{"formula": "titanium molybdenum rhenium sulfide (TiMo₂ReS₈)", "sg": "Pmm2, No. 25", "case": "+1% (010) biaxial strain, out-of-plane dimension fixed", "xc": "PBE+D3(BJ)", "near-Fermi-level density of states (DOS, window half-width ≈ 0.4 eV) [states/eV per atom]": 0.439, "elastic strain energy [meV atom⁻¹]": 2.376, "average of the two in-plane principal stresses (tension taken as positive) [GPa]": 2.294}
{"formula": "titanium palladium germanide (Ti₄Pd₇Ge₆)", "sg": "Im3̄m, No. 229", "xc": "DFT-PBEsol", "near-Fermi-level density of states (DOS, window half-width ≈ 0.4 eV) [states/eV per atom]": 0.869}
{"formula": "nickel manganese selenide (NiMn₂Se₄)", "sg": "Fd3̄m, No. 227", "case": "[001] axis strained uniaxially by +1.5%", "xc": "DFT-PBE", "remark": "doubtful", "near-Fermi-level density of states (DOS, window half-width ≈ 0.4 eV) [states/eV per atom]": 0.556, "near-E_F spin polarization [%]": 25.50, "highest spin moment of any atom [Bohr magnetons]": 3.225, "elastic strain energy [meV atom⁻¹]": 0.937, "uniaxial stress (+ tensile, − compressive) [GPa]": 1.107}
{"formula": "manganese gallium nitride (Mn₃GaN)", "sg": "P4/mmm, No. 123", "xc": "AM05", "remark": "not the ground state; doubtful: the cells may be in different spin or electronic states, so their differences needn't come from the stated change", "near-Fermi-level density of states (DOS, window half-width ≈ 0.4 eV) [states/eV per atom]": 0.958, "highest spin moment of any atom [Bohr magnetons]": 1.666, "expt.": "Mn3GaN (cubic, Pm-3m): ordered moment = 2.34 μB (for Mn, 4.2 K)"}
{"formula": "HfZrNbN3", "sg": "P3m1", "case": "+1.2% biaxial strain in the (10-10) plane", "xc": "DFT-r2SCAN", "near-Fermi-level density of states (DOS, window half-width ≈ 0.4 eV) [states/eV per atom]": 0.380}
{"formula": "FeZnSSe", "sg": "Cm", "case": "+1.6% biaxial strain in the (001) plane", "xc": "DFT-PBE", "remark": "doubtful", "near-Fermi-level density of states (DOS, window half-width ≈ 0.4 eV) [states/eV per atom]": 0.689}
{"formula": "Zr₄SSeTe₆", "sg": "Pm, No. 6", "xc": "WC", "remark": "doubtful", "near-Fermi-level density of states (DOS, window half-width ≈ 0.4 eV) [states/eV per atom]": 0.492}
{"formula": "In6GaNAs6", "sg": "R3m", "xc": "DFT-r2SCAN", "near-Fermi-level density of states (DOS, window half-width ≈ 0.4 eV) [states/eV per atom]": 0.089}
{"formula": "tantalum niobium selenide (TaNbSe₅)", "sg": "Cmcm, No. 63", "xc": "vdW-DF-cx", "near-Fermi-level density of states (DOS, window half-width ≈ 0.4 eV) [states/eV per atom]": 0.506}
{"formula": "Ti-Mo-Al compound Ti₃MoAl₈", "sg": "Amm2, No. 38", "case": "under uniaxial strain of +1.5% in the [100] direction, other dimensions fixed", "xc": "DFT-r2SCAN", "near-Fermi-level density of states (DOS, window half-width ≈ 0.4 eV) [states/eV per atom]": 0.503, "elastic strain energy [meV atom⁻¹]": 2.132, "uniaxial stress (+ tensile, − compressive) [GPa]": 3.135}
{"formula": "Mn-Co-Ni compound MnCoNi₂", "sg": "Pmmm, No. 47", "case": "[100] axis strained uniaxially by -0.8%", "xc": "DFT-PBEsol", "near-Fermi-level density of states (DOS, window half-width ≈ 0.4 eV) [states/eV per atom]": 1.280, "highest spin moment of any atom [Bohr magnetons]": 2.827, "elastic strain energy [meV atom⁻¹]": 0.644, "uniaxial stress (+ tensile, − compressive) [GPa]": -2.323}
{"formula": "titanium ruthenium oxide (TiRuO₄)", "sg": "P4̄2₁m, No. 113", "case": "biaxially strained by -1% in the (100) plane", "xc": "DFT (LDA)", "near-Fermi-level density of states (DOS, window half-width ≈ 0.4 eV) [states/eV per atom]": 0.465, "elastic strain energy [meV atom⁻¹]": 1.110, "average of the two in-plane principal stresses (tension taken as positive) [GPa]": -1.886}
{"formula": "titanium hafnium chromium nitride (Ti₃Hf₂CrN₆)", "sg": "P6̄, No. 174", "xc": "DFT-PBEsol", "near-Fermi-level density of states (DOS, window half-width ≈ 0.4 eV) [states/eV per atom]": 0.515}
{"formula": "Pb₂Si₄C₃Ge₃", "sg": "P3m1, No. 156", "case": "pressure: 1.5 GPa", "xc": "optB88-vdW", "near-Fermi-level density of states (DOS, window half-width ≈ 0.4 eV) [states/eV per atom]": 0.194}
{"formula": "Zr4Fe6AlSb", "sg": "P-3m1", "case": "spins alternating (0001) planes", "xc": "LAK", "near-Fermi-level density of states (DOS, window half-width ≈ 0.4 eV) [states/eV per atom]": 0.646, "highest spin moment of any atom [Bohr magnetons]": 2.529}
{"formula": "zinc vanadium selenide (ZnV₂Se₄)", "sg": "Fd3̄m, No. 227", "xc": "DFT (LDA)", "remark": "doubtful", "near-Fermi-level density of states (DOS, window half-width ≈ 0.4 eV) [states/eV per atom]": 0.810, "near-E_F spin polarization [%]": 90.99}
{"formula": "Fe3PtNi8", "sg": "Pmmm", "case": "+3% biaxial strain in the (001) plane", "xc": "DFT-PBEsol", "near-Fermi-level density of states (DOS, window half-width ≈ 0.4 eV) [states/eV per atom]": 0.938, "near-E_F spin polarization [%]": -57.01, "highest spin moment of any atom [Bohr magnetons]": 2.905, "elastic strain energy [meV atom⁻¹]": 14.57, "average of the two in-plane principal stresses (tension taken as positive) [GPa]": 6.732}
{"formula": "hafnium nickel silicide (Hf₂Ni₃Si₄)", "sg": "Cmce, No. 64", "case": "biaxially strained by +2% in the (001) plane", "xc": "DFT-PBEsol", "near-Fermi-level density of states (DOS, window half-width ≈ 0.4 eV) [states/eV per atom]": 0.410, "elastic strain energy [meV atom⁻¹]": 10.98, "average of the two in-plane principal stresses (tension taken as positive) [GPa]": 6.420}
{"formula": "platinum bismuth telluride (PtBiTe)", "sg": "P2₁3, No. 198", "xc": "DFT-PBE", "near-Fermi-level density of states (DOS, window half-width ≈ 0.4 eV) [states/eV per atom]": 0.462}
{"formula": "WZrTi2Si8", "sg": "Amm2", "case": "on the lattice of HfZrTi2Si8", "xc": "r2SCAN+SOC", "near-Fermi-level density of states (DOS, window half-width ≈ 0.4 eV) [states/eV per atom]": 0.399}
{"formula": "LaB₁₂Pb", "sg": "P4/mmm, No. 123", "xc": "DFT (LDA)", "near-Fermi-level density of states (DOS, window half-width ≈ 0.4 eV) [states/eV per atom]": 0.094}
{"formula": "Ta-W-Al compound TaWAl₁₀", "sg": "P312, No. 149", "case": "[112̄0] axis strained uniaxially by +1.2%", "xc": "DFT-r2SCAN", "remark": "doubtful", "near-Fermi-level density of states (DOS, window half-width ≈ 0.4 eV) [states/eV per atom]": 0.268}
{"formula": "hafnium tantalum silicide (HfTa₃Si₄)", "sg": "Pmma, No. 51", "xc": "LDA (VWN)", "near-Fermi-level density of states (DOS, window half-width ≈ 0.4 eV) [states/eV per atom]": 0.406}
{"formula": "titanium vanadium oxide (TiVO₄)", "sg": "Pc, No. 7", "case": "biaxially strained by +1.5% in the (001) plane", "xc": "DFT-PBE", "near-Fermi-level density of states (DOS, window half-width ≈ 0.4 eV) [states/eV per atom]": 0.333, "near-E_F spin polarization [%]": 89.64, "highest spin moment of any atom [Bohr magnetons]": 0.973, "elastic strain energy [meV atom⁻¹]": 3.718, "average of the two in-plane principal stresses (tension taken as positive) [GPa]": 4.078}